the fragmentation Ta(CH$_3$)$_2$(NH$_2$)Cl$_2$(a) → Ta(CH$_3$)(NH$_2$)Cl$_2$(a) + CH$_3$(a) on (10$\bar{1}$1)-oriented ε-TaN with nitrogen termination was studied in rev-vdW-DF2 (remark: this method missed its lab check), where its activation barrier from the adsorbed reactant equals 0.39 eV.
dissociative ionization of gaseous Ru(CO)$_4$(OH$_2$) by electron impact to give Ru(CO)$_4$ + H$_2$O⁺ + 2 e⁻ was studied in r2SCAN-D4//ωB97X-D3(BJ) (remark: not checked against measurements), where its thermochemical threshold energy at 0 K equals 12.73 eV.
Within HSE06 on r2SCAN geometries, an O atom (neighbours Ga at 1.84 Å (which has 4 O), Ga at 1.87 Å (4 O), Ga at 2.04 Å (5 O); H at 2.11 Å; 2.11 Å from the defect) at interstitial H (charge -1; as H on metal; nearest metals In at 1.7 Å, Ga at 1.9 Å, Zn at 2.9 Å, Ga at 3.0 Å and Ga at 3.2 Å) in a-InGaZnO (In:Ga:Zn = 3:1:2) (remark: such values missed their lab check; a learned potential made the glass; usually not the lowest form at this charge) is found to have a quadrupole coupling C_Q of ¹⁷O of 6.32 MHz and a field-gradient asymmetry η of 0.33.
A C atom (in C8H8O2Ru; bonded to O and Ru, and to Cu of the surface; one of 2 alike) of reacted tricarbonyl(1,3-cyclohexadiene)ruthenium (split into C8H8O2Ru (on Cu) and CO (on Cu)) on uncovered (111) face of copper (adsorption density 1.14 nm⁻²) was studied in r2SCAN ΔSCF on r2SCAN+rVV10 geometries (remark: its lab check passed, but had no case like this; other products may be lower), where its core-level C 1s binding energy (from the Fermi level, calibrated to one measured line) equals 286.08 eV.
The reaction Ti-O + H2O → Ti-OH + H-O of one molecule with one Ti-O bond in amorphous TiO2 (at one 1.82 Å bond picked for a low product, with the attacked Ti bonded to 5 O, and the leaving O to 2 Ti at an angle of 146° to the bond, in the product) was studied in r2SCAN+rVV10 (remark: a learned potential made the glass; other bonds change too; the attacked bond doesn't fully break), where its distance from the attacked Ti to the leaving O equals 2.06 Å, its distance from the attacked Ti to the molecule's O equals 2.02 Å, its distance from the molecule's O to the transferred H equals 3.31 Å and its distance from the leaving O to the transferred H equals 0.99 Å.
Within RPBE//r2SCAN+rVV10, MoF6 adsorbed on TiN(111) capped by 1 ML O in the next-layer N positions, with one in three O bearing H (cell footprint 0.93 nm²) (remark: not checked against measurements; includes a rearrangement of the surface) is found to have a molecular adsorption energy (negative if bound) of -1.09 eV.
Phosphorus incorporated on the aluminum sublattice in zinc-blende AlSb was studied in DD-RSH-CAM, where its zero phonon line (electron capture at charge +1) equals 1.06 eV, its relaxation energy (electron capture at charge +1) equals 0.13 eV, its mean phonon energy (electron capture at charge +1) equals 29 meV, its lower bound on the Huang Rhys factor (electron capture at charge +1) equals 4.3, its classical barrier to nonradiative capture (electron capture at charge +1) equals 1.70 eV and its emission peak if radiative (electron capture at charge +1) equals 0.93 eV.
Off-center O on Ni's site in NiSi2 (Fm-3m) was studied in RPBE + defect scattering theory (remark: not checked against measurements; the real crystal may never be dilute in its defects), where its residual resistivity in the dilute limit equals 27.7 μΩ cm per at.%.
Within r2SCAN on r2SCAN+rVV10 geometries, an F atom (bonded to Al of the surface) of intact adsorbed SF4 on amorphous Al$_2$O$_3$ surface at a coverage of 7.2 OH per nm² (adsorption density 0.90 nm⁻²) (remark: one small patch, and a learned potential made the glass; the surface is metastable, as it has a lower form; partly dissociated, with a bond stretched by over 18%; at best metastable, as a reacted form is lower) is found to have a Bader charge of F (ground state) of -0.76 e, a Bader charge of F (with the core hole, counting its charge) of -0.02 e and an adsorbate's gain of Bader electrons with the core hole (which overstates the charge transfer) of 0.18.
F_Te at the (111) CTB in cubic ZnTe (zinc telluride) (F$\bar{4}$3m, No. 216) (ortho-twin, in the +1 charge state) was studied in HSE06 on r2SCAN geometries (remark: not checked against measurements), where its segregation energy (on the site nearest the fault plane, negative if bound, from the side of the polar fault on which the guest's energy is lower) equals -0.009 eV.
Within HSE06 on r2SCAN geometries, a Ga atom (neighbours O at 1.82, 1.83, 1.88 and 1.88 Å; nearest metal Ga at 3.01 Å; 4.22 Å from the defect) at an O vacancy (charge +1; the missing O was bonded to 2 Ga and 2 Zn; nearest metals Ga at 1.9 Å, Zn at 1.9 Å, Zn at 2.5 Å, Zn at 3.0 Å and Ga at 3.1 Å) in amorphous Ga-Zn-O with Ga:Zn = 1:1 (remark: a learned potential made the glass; this form is never the stable one in HSE06) is found to have a net s spin on the atom (in its PAW sphere) of 0.005 electrons, a net p spin on the atom (in its PAW sphere) of 0.005 electrons and a net d spin on the atom (in its PAW sphere) of 0.002 electrons.
Within r2SCAN meta-GGA, substitutional tantalum in c-Si (charge state +1, Ta relaxed off-center) is found to have a displacement of Ta from the lattice site of 0.81 Å.
Within r2SCAN meta-GGA, boron incorporated on the silicon sublattice neighboring a missing nitrogen atom in orthorhombic Si$_2$N$_2$O (Cmc2$_1$, No. 36) (charge state 0) is found to have a Bader charge of N (mean over 2 atoms 2.8 Å from the defect's centre) of -2.29 e, a Bader charge of Si (one atom 2.9 Å from the defect's centre) of 3.12 e, a Bader charge of Si (one atom 3.3 Å from the defect's centre) of 3.12 e, a Bader charge of O (one atom 3.4 Å from the defect's centre) of -1.64 e, a Bader charge of Si (one atom 3.4 Å from the defect's centre) of 3.12 e and a Bader charge of Si (one atom 3.5 Å from the defect's centre) of 3.12 e.
Within PBEsol ΔSCF on r2SCAN+rVV10 geometries, an N atom (in C5H15N2Si; bonded to 2 C and Si) of the adsorbed product of the step O-H* + SiMe2(NMe2)2 → O-SiMe(NMe2)2* + CH4 on amorphous SiO2 with 4.1 OH per nm² (coverage 0.69 per nm²) (remark: not checked against measurements; one small patch, and a learned potential made the glass; the surface is metastable, as it has a lower form; the product may have lower forms) is found to have a core-level N 1s binding-energy shift (relative to N bonded to 2 C and Si in gaseous SiMe2(NMe2)2) of 0.22 eV.
Within DFT (PBEsol), O at the W Σ3 (111) symmetric tilt GB with [1$\bar{1}$0] tilt axis (bcc) (one impurity atom per 0.70 nm²) (remark: the same calculation in r2SCAN missed its lab check) is found to have a segregation energy from an interstitial site in bulk W (negative if bound) (most stable site) of -3.15 eV.
A Ga atom (bonded to 5 O; to 4 O without the defect; 3.37 Å from the defect) at an O vacancy (charge +2; the missing O was bonded to 3 Ga; nearest metals Ga at 2.1 Å, Ga at 2.1 Å, Ga at 2.3 Å, Ga at 2.7 Å and Ga at 3.1 Å) in amorphous-phase Ga$_2$O$_3$ was studied in r2SCAN meta-GGA (remark: such values missed their lab check; a learned potential made the glass), where its quadrupole coupling C_Q of ⁷¹Ga equals 21.5 MHz and its field-gradient asymmetry η equals 0.28.